Computed values

Task: estimate the r2SCAN result for AlCrB4 (Immm).
Answer: maximum integrated spin magnetization within an atomic sphere 2.12 μ_B

Q: What does r²SCAN+U give for MnO5S (C2/c)?
A: The maximum integrated spin magnetization within an atomic sphere is 2.27 μ_B and the total energy of the lowest non-AM ordering minus that of the lowest AM ordering is -1.3 meV per magnetic atom.

Q: What does r2SCAN give for Co4Ti5Mg (P4/mmm)?
A: The maximum integrated spin magnetization within an atomic sphere is 1.41 μ_B.

Task: estimate the r2SCAN result for Zn4ZrY3 (P4/mmm).
Answer: maximum integrated spin magnetization within an atomic sphere 0.21 μ_B

Q: What does r2SCAN give for Al2FeNb (P4/mmm)?
A: The maximum integrated spin magnetization within an atomic sphere is 1.22 μ_B.

Q: What does r²SCAN+rVV10 give for TcNaRbBr6 (P-31c)?
A: The maximum integrated spin magnetization within an atomic sphere is 2.21 μ_B.

Q: What does r2SCAN give for Gd2O6Se (I-42m)?
A: The maximum integrated spin magnetization within an atomic sphere is 6.86 μ_B, the avg. spin splitting (VBM − 1 eV to VBM) is 0.026 eV, the mean spin-splitting energy over the first 1 eV of the unoccupied bands is 0.018 eV and the total energy of the lowest non-AM ordering minus that of the lowest AM ordering is 0.0 meV per magnetic atom.

Q: What does r2SCAN give for Ir3Mn (Pmmn)?
A: The maximum integrated spin magnetization within an atomic sphere is 3.40 μ_B.

Q: What does r²SCAN+rVV10 give for K2CoS2 (Ibam)?
A: The maximum integrated spin magnetization within an atomic sphere is 2.24 μ_B.

Task: estimate the r²SCAN+U result for CuFeP2O7 (P1).
Answer: maximum integrated spin magnetization within an atomic sphere 3.58 μ_B

Task: estimate the r2SCAN result for Cr4GaAgS8 (F-43m).
Answer: maximum integrated spin magnetization within an atomic sphere 2.74 μ_B and total energy of the lowest non-AM ordering minus that of the lowest AM ordering -49 meV per magnetic atom

Task: estimate the r2SCAN result for TiCrMn (Amm2).
Answer: maximum integrated spin magnetization within an atomic sphere 2.54 μ_B

Task: estimate the r2SCAN result for Pt2TaTi (P4/mmm).
Answer: maximum integrated spin magnetization within an atomic sphere 0.16 μ_B

Q: What does r2SCAN give for PuSe (R-3m)?
A: The maximum integrated spin magnetization within an atomic sphere is 5.09 μ_B.

Task: estimate the r2SCAN result for RuMn2Si (F-43m).
Answer: maximum integrated spin magnetization within an atomic sphere 3.38 μ_B

Q: What does r2SCAN give for MnScSb2 (P4/nmm)?
A: The maximum integrated spin magnetization within an atomic sphere is 4.09 μ_B.

Task: estimate the r2SCAN result for SnAlNi6 (P4/mmm).
Answer: maximum integrated spin magnetization within an atomic sphere 0.51 μ_B

Task: estimate the r2SCAN result for GaCuMn (P6_3/mmc).
Answer: maximum integrated spin magnetization within an atomic sphere 3.85 μ_B and total energy of the lowest non-AM ordering minus that of the lowest AM ordering -52 meV per magnetic atom

Q: What does r2SCAN give for Ti3PO2 (P-3m1)?
A: The maximum integrated spin magnetization within an atomic sphere is 0.81 μ_B.

Q: What does r2SCAN give for FeZr3Sc3Te2 (P-62m)?
A: The maximum integrated spin magnetization within an atomic sphere is 2.28 μ_B.

Task: estimate the r²SCAN+U result for CoSeO4·H2O (C2/c).
Answer: maximum integrated spin magnetization within an atomic sphere 2.62 μ_B and total energy of the lowest non-AM ordering minus that of the lowest AM ordering -4.1 meV per magnetic atom

Q: What does r²SCAN+U give for γ-MnO2H (P2_1/c)?
A: The maximum integrated spin magnetization within an atomic sphere is 3.33 μ_B and the total energy of the lowest non-AM ordering minus that of the lowest AM ordering is -43 meV per magnetic atom.

Q: What does r2SCAN give for W3Mn8Al (P3m1)?
A: The maximum integrated spin magnetization within an atomic sphere is 2.62 μ_B.

Task: estimate the r2SCAN result for YMn2Ga2C (P4/mmm).
Answer: maximum integrated spin magnetization within an atomic sphere 2.80 μ_B and total energy of the lowest non-AM ordering minus that of the lowest AM ordering -172 meV per magnetic atom

Q: What does r²SCAN+U give for PuK2Br6 (C2/m)?
A: The maximum integrated spin magnetization within an atomic sphere is 4.03 μ_B.

Q: What does r2SCAN give for Zr4MnNiP2 (Pm)?
A: The maximum integrated spin magnetization within an atomic sphere is 2.91 μ_B.

Q: What does r2SCAN give for Rh4Mn3Ti (P4/mmm)?
A: The maximum integrated spin magnetization within an atomic sphere is 3.93 μ_B.

Q: What does r²SCAN+U give for PdZnCuO4 (Imma)?
A: The maximum integrated spin magnetization within an atomic sphere is 0.70 μ_B and the total energy of the lowest non-AM ordering minus that of the lowest AM ordering is -11 meV per magnetic atom.

Task: estimate the r2SCAN result for NiCoV2 (P4/mmm).
Answer: maximum integrated spin magnetization within an atomic sphere 1.04 μ_B

Q: What does r2SCAN give for HgGd2O4 (C2/m)?
A: The maximum integrated spin magnetization within an atomic sphere is 6.85 μ_B.

Q: What does r2SCAN give for Rh6FeMo5 (Immm)?
A: The maximum integrated spin magnetization within an atomic sphere is 3.04 μ_B.

Task: estimate the r2SCAN result for RhMnSrP2 (I-4m2).
Answer: maximum integrated spin magnetization within an atomic sphere 3.07 μ_B